MACE-MPA-0 (machine-learned potential) gives the tungsten titanium oxide WTi3O8 in Immm, No. 71 a lowest optical-branch frequency at the BZ center (negative for an imaginary mode) of -96.73 cm^-1. GGA-PBEsol gives neutral Fe on the Ta site in tantalum iron phosphide Ta4FeP in P4/mcc, No. 124 (24-atom simulation cell) an average DOS within approximately ±0.4 eV of the Fermi level of 0.847 states/eV per atom, a DOS spin polarization near E_F of -2.46 %, a total magnetic moment per cell of 0.810 μ_B and a maximum local spin moment of 1.332 μ_B. GGA-PBEsol predicts that Ba-site Rb (next to 6 Ba, 3 Pt and 4 Si) in barium platinum silicide Ba2PtSi in Amm2, No. 38 (sublattice concentration 1/16) has an average DOS within approximately ±0.4 eV of the Fermi level of 0.615 states/eV per atom. r²SCAN gives Ga-site Si (site 1 of 3) in Sr2PtPd3Ga4 intermetallic in P-4m2, No. 115 (sublattice concentration 1/16) an a of 4.423 angstrom, a unit-cell edge length c of 10.13 angstrom, an average distance from the dopant site to its 4 nearest neighbors of 2.474 angstrom and a ΔV_atom/V_atom of -0.428 %. BLYP gives a neutral S vacancy (next to 1 In and 2 Sc) in a sheet of ScInS3 (20-atom cell, from the pure elements) a defect formation enthalpy ΔH_f of 1.4 eV. r2SCAN+D3(BJ) gives Si substituting for V (12-fold site) in V5Se4 in I4/m (20% Si) an average DOS within approximately ±0.4 eV of the Fermi level of 0.597 states/eV per atom. MACE-MPA-0 (machine-learned potential) predicts that Mg-site Bi in calcium magnesium nitride Ca3MgN in Pm-3m, No. 221 (sublattice concentration 1/8) has a substitutional energy of -2.6 eV. r²SCAN gives Pd-site Ag (site 2 of 4) in HfPd9Zn2 intermetallic in P4/mmm, No. 123 (sublattice concentration 1/36) an average DOS within approximately ±0.4 eV of the Fermi level of 0.733 states/eV per atom. DFT-LDA predicts that the (0 0 1) surface plane of strontium phosphide SrP2 in P21/c, No. 14 (5.9 Å thick film) has an EA of 3.4 eV. r2SCAN+rVV10 predicts that a neutral Ge vacancy (5-fold site) in Ba2Pt4NiGe3 in P-4m2 (30-atom cell) has an average DOS within approximately ±0.4 eV of the Fermi level of 0.698 states/eV per atom. r²SCAN predicts that the (1 1 0) surface plane of PtAuAgZn intermetallic in P4mm, No. 99 (6.1 Å thick film) has a workfunction of 4.8 eV. In the lab, VCl3 (R-3) shows a = 6.045 Å (FeCl3 type, X-ray powder diffraction) and a density of 2.82 g/cm³ (293 K, pyknometry). rev-vdW-DF2 predicts that the vanadium chloride VCl3 in R-3, No. 148 has an a of 5.935 angstrom, a unit-cell edge length c of 17.18 angstrom, a ρ_calc of 2.990 g/cm³, a mean nearest-neighbour distance of 2.368 angstrom and an average spacing between adjacent layers of 5.727 angstrom. r²SCAN predicts that the (101) surface of KRh2As2 in I4/mmm (11.4 Å film) has a workfunction of 4.2 eV. PET-OMat-S (machine-learned potential) predicts that the hafnium molybdenum carbide Hf2Mo2C3 in C2/m, No. 12 has a polycrystalline shear modulus in the Voigt-Reuss-Hill approximation of 136.6 GPa, a Young's modulus (Voigt–Reuss–Hill average) of 338.9 GPa, a ν_VRH of 0.241, a longitudinal wave velocity of the polycrystalline aggregate of 6.089 km s⁻¹, a speed of sound (shear waves, polycrystal) of 3.558 km s⁻¹ and a Debye temperature from elastic constants of 501.4 K. r²SCAN gives Pd-site Ca (4-fold site) in palladium silicide Pd2Si in P31m, No. 157 (sublattice concentration 1/18) an average DOS within approximately ±0.4 eV of the Fermi level of 0.253 states/eV per atom. r²SCAN predicts that ordered ZnSe0.125Te0.875 in Cm, No. 8 has an a of 14.07 angstrom, a b of 8.548 angstrom and a unit-cell edge length c of 10.21 angstrom.